{"compound": "MgTe", "space_group": "F-43m", "system": "+0.8% biaxial strain in the (001) plane", "method": "HSE06+BSE", "RI at 589 nm (incl. excitons)": 2.779}
{"compound": "NbMoPd", "space_group": "#129", "method": "DFT (LDA)", "density of electronic states g(E) within roughly 0.2 eV on either side of the Fermi level [states/eV per atom]": 0.695}
{"compound": "AgAuIn2", "space_group": "#164", "method": "DFT-PBEsol", "calculated band gap [eV]": 0.00}
{"compound": "Ni2Ge", "space_group": "P63/mmc", "system": "-0.5% biaxial strain in the (11-20) plane", "method": "PET-OMat-S (machine-learned potential)", "lowest zone-center optical phonon frequency (negative if imaginary) [cm-1]": 88.83}